Computed values

According to r²SCAN, RuOF (space group P4<sub>1</sub>2<sub>1</sub>2, tetragonal) has an average Ru Bader charge of 1.61 e, an average O Bader charge of -0.93 e and an average F Bader charge of -0.67 e.
According to r²SCAN, Rh<sub>3</sub>CoTi<sub>4</sub> (space group P4/mmm, tetragonal) has an average Ti Bader charge of 1.40 e, an average Co Bader charge of -1.25 e and an average Rh Bader charge of -1.45 e.
According to r²SCAN, ScCo2AlC (space group Cmcm) has an average Bader volume per Sc atom of 10.4 Å3, an average Bader volume per Co atom of 16.5 Å3, an average Bader volume per Al atom of 6.7 Å3 and an average Bader volume per C atom of 12.5 Å3.
At the r²SCAN + spin-orbit coupling level, C<sub>6</sub>H<sub>10</sub>O<sub>3</sub> (space group P3<sub>2</sub>, trigonal) shows a spin splitting ΔE<sub>VB</sub> of 0.00 meV and a conduction-electron spin splitting of 0.00 meV.